Computed values

PBEsol ΔSCF on r²SCAN+rVV10 geometries predicts that a C atom (bonded to 2 H and C, and to Ti of the surface; one of 2 alike) of intact adsorbed C2H4 on clean TiN(100) (surface coverage 0.86 nm⁻²) (remark: its lab check passed, but had no case like this) has a core-level C 1s binding energy (from the Fermi level, calibrated to one measured line) of 284.66 eV.
HSE06 ΔSCF on r²SCAN+rVV10 geometries predicts that a C atom (in a molecule with no bond to the surface; bonded to 3 H and C; one of 2 alike) of intact adsorbed iPrOH on trimethylsilylated α-cristobalite SiO₂(101) (2.4 OSiMe3/nm², 2.4 OH/nm²) (surface coverage 0.61 nm⁻²) (remark: its lab check passed, but had no case like this; one of several forms of this termination) has a core-level C 1s binding energy (from the vacuum level of the adsorbate-free surface, calibrated to one measured line) of 289.71 eV.
RPBE ΔSCF on r²SCAN+rVV10 geometries predicts that a C atom (bonded to 2 C, and to 3 W of the surface; one of 2 alike) of intact adsorbed 3-hexyne on W(110) (clean surface) (surface coverage 0.88 nm⁻²) (remark: its lab check passed, but had no case like this) has a core-level C 1s binding energy (from the Fermi level, calibrated to one measured line) of 284.10 eV.
PBEsol ΔSCF on r²SCAN+rVV10 geometries predicts that a C atom (bonded to 3 H and C) of intact adsorbed BuSH on CoSi₂(111) (bare, Si-Co-Si termination) (surface coverage 0.91 nm⁻²) (remark: its lab check passed, but had no case like this; the hole is probably overscreened in this small cell) has a core-level C 1s binding energy (from the Fermi level, calibrated to one measured line) of 284.85 eV.
RPBE ΔSCF on r²SCAN+rVV10 geometries predicts that a C atom (bonded to 3 H and S) of intact adsorbed MeSH on Ir(111), with a quarter layer of O in fcc hollows (2×2) (coverage 0.98 per nm²) (remark: its lab check passed, but had no case like this) has a core-level C 1s binding energy (from the Fermi level, calibrated to one measured line) of 284.79 eV.
r²SCAN ΔSCF on r²SCAN+rVV10 geometries predicts that a C atom (bonded to H and 2 C, and to Ni of the surface; one of 2 alike) of intact adsorbed thiophene on bare NiAl(110) (coverage 1.08 per nm²) (remark: its lab check passed, but had no case like this) has a core-level C 1s binding energy (from the Fermi level, calibrated to one measured line) of 284.39 eV.
RPBE ΔSCF on r²SCAN+rVV10 geometries gives a C atom (in C7H9; bonded to 2 H and 2 C) of the adsorbed product of the step Ru(EtCp)2 → Ru(EtCp)* + EtCp* on Ru(0001), with a quarter layer of O in hcp hollows (2×2) (coverage 0.99 per nm²) (remark: its lab check passed, but had no case like this; the product may have lower forms) a core-level C 1s binding energy (from the Fermi level, calibrated to one measured line) of 284.85 eV.
r²SCAN ΔSCF on r²SCAN+rVV10 geometries gives a C atom (in C6H5S; bonded to 2 C and S) of reacted PhSH (split into C6H5S (on Zr) and H (on O)) on hydroxylated monoclinic ZrO2(-111), with 4.5 bridging OH per nm² (coverage 0.75 per nm²) (remark: its lab check passed, but had no case like this; other products may be lower) a core-level C 1s binding energy (from the vacuum level of the adsorbate-free surface, calibrated to one measured line) of 289.52 eV.
r²SCAN ΔSCF on r²SCAN+rVV10 geometries gives a C atom (bonded to 2 F, and to O and Al of the surface) of intact adsorbed CF2 on a-Al₂O₃ functionalized with OH at 7.2 groups/nm² (surface coverage 0.90 nm⁻²) (remark: its lab check passed, but had no case like this; one small patch, and a learned potential made the glass; the surface is metastable, as it has a lower form; at best metastable, as a reacted form is lower; a bond of the surface opens) a core-level C 1s binding energy (from the vacuum level of the adsorbate-free surface, calibrated to one measured line) of 294.25 eV.
HSE06 ΔSCF on r²SCAN+rVV10 geometries gives a C atom (bonded to 3 H and Ga; C-Ga 1.99 Å; one of 2 alike) of intact adsorbed GaMe3 on hydroxylated m-HfO₂(1̄11) with terminal and bridging OH coverages of 2.3 and 2.3 nm⁻² (surface coverage 0.76 nm⁻²) (remark: its lab check passed, but had no case like this) a core-level C 1s binding energy (from the vacuum level of the adsorbate-free surface, calibrated to one measured line) of 288.36 eV.
HSE06 ΔSCF on r²SCAN+rVV10 geometries gives a C atom (in C5H7O2, which has no bond to the surface; bonded to H and 2 C) of reacted acetylacetone (enol) (split into C5H7O2 (with no bond to the surface) and H (on N)) on β-Si₃N₄ (0001) with surface densities of 6.0 nm⁻² for NH₂ and 6.0 nm⁻² for NH (surface coverage 0.67 nm⁻²) (remark: its lab check passed, but had no case like this; other products may be lower) a core-level C 1s binding energy (from the vacuum level of the adsorbate-free surface, calibrated to one measured line) of 287.62 eV.
r²SCAN ΔSCF on r²SCAN+rVV10 geometries predicts that a C atom (bonded to 3 H and Si; one of 3 alike) of intact adsorbed SiMe3Cl on a-InGaZnO₄ functionalized with OH at 6.9 groups/nm² (surface coverage 0.86 nm⁻²) (remark: its lab check passed, but had no case like this; one small patch, and a learned potential made the glass; the surface is metastable, as it has a lower form; partly dissociated, with a bond stretched by over 18%; at best metastable, as a reacted form is lower) has a core-level C 1s binding energy (from the vacuum level of the adsorbate-free surface, calibrated to one measured line) of 288.74 eV.
RPBE ΔSCF on r²SCAN+rVV10 geometries gives a C atom (bonded to 3 H and Si; one of 3 alike) of intact adsorbed SiMe3(NMe2) on clean RuAl(110) (surface coverage 1.00 nm⁻²) (remark: its lab check passed, but had no case like this; the hole is probably overscreened in this small cell; a charge-transfer final state, so the main line may lie higher) a core-level C 1s binding energy (from the Fermi level, calibrated to one measured line) of 285.09 eV.
r²SCAN ΔSCF on r²SCAN+rVV10 geometries gives a C atom (bonded to H, O and C, and to 2 Mo of the surface) of intact adsorbed MeCHO on Mo(110) (clean surface) (surface coverage 0.89 nm⁻²) a core-level C 1s binding energy (from the Fermi level, calibrated to one measured line) of 285.46 eV.
RPBE ΔSCF on r²SCAN+rVV10 geometries predicts that a C atom (in C3H9Si; bonded to 3 H and Si; one of 3 alike) of the adsorbed product of the step SiMe3(NMe2) → SiMe3* + NMe2* on Pd(111) (clean surface) (surface coverage 0.95 nm⁻²) (remark: its lab check passed, but had no case like this; the product may have lower forms) has a core-level C 1s binding energy (from the Fermi level, calibrated to one measured line) of 283.42 eV.
r²SCAN ΔSCF on r²SCAN+rVV10 geometries gives a C atom (in C2H6Ga; bonded to 3 H and Ga; one of 2 alike) of the adsorbed product of the step O-H* + GaMe3 → O-GaMe2* + CH4 on hydroxylated β-Ga₂O₃(010) (5.8 terminal OH/nm², 5.8 bridging OH/nm²) (surface coverage 0.73 nm⁻²) (remark: its lab check passed, but had no case like this; the product may have lower forms) a core-level C 1s binding energy (from the vacuum level of the adsorbate-free surface, calibrated to one measured line) of 288.49 eV.